LDA run on CdSnAs2 in R-3m, (11-20) surface, 6.0 Å film finished: work function = 4.74 eV
PBE run on MoC(110) in F-43m, film thickness 6.6 Å finished: work function = 5.08 eV; vs measured: MoC (phase not stated): work function = 3.8 eV
LDA run on SnO2, P substituting for O in a sheet, 12.5% P (remark: doubtful: the cells may be in different spin or electronic states, so their differences needn't come from the stated change) finished: work function = 6.87 eV
rev-vdW-DF2 run on hcp La(0001), film thickness 14.9 Å finished: work function = 3.38 eV; vs measured: La (A3 (hexagonal), P63/mmc): work function = 3.3 eV (thermionic emission)
PBE run on Si2CGe in Pmn21, (100) surface, 5.0 Å film finished: work function = 4.92 eV
r2SCAN run on marcasite-type NaO2(010), film thickness 13.9 Å finished: work function = 5.08 eV
PBEsol run on B20 RuSi(001), film thickness 7.0 Å finished: work function = 4.80 eV
PW91 run on Bi2O2Se in I4/mmm, (100) surface, 5.8 Å film finished: work function = 4.24 eV
PBEsol run on ThSb2, (100) film, about 9 Å thick, with P for the outermost Sb finished: work function = 4.49 eV
PBEsol run on FeAlF5(100) in Immm, film thickness 9.0 Å finished: work function = 4.35 eV
PBEsol run on WTiSe4, sheet finished: work function = 5.51 eV
PBEsol run on HfZrSe3Te in Pm, freestanding sheet, layer count 3 finished: work function = 5.07 eV